Crystal & Symmetry & System & Method & Remark & Net moment [μB/atom] & expt. \\
\hline
MnCoPd3Ni3 & P-4m2 & - & DFT-LDA & not the ground state & 0.03 & - \\
Li3SbNi2O6 & C2/m & C2/m order with 67% unlike pairs & HSEsol & - & 0.33 & - \\
Cs2VOF5 & Cmcm & - & PBE+U & - & 0.00 & - \\
super-tetragonal bismuth ferrite & - & under biaxial strain of -0.8% in the (001) plane & vdW-DF & - & 0.00 & BiFeO3 (perovskite): saturation moment per atom 0.01 μB (in a saturating field, 5 K, weak ferromagnetism of canted antiferromagnet, epitaxial film, SQUID magnetometry) \\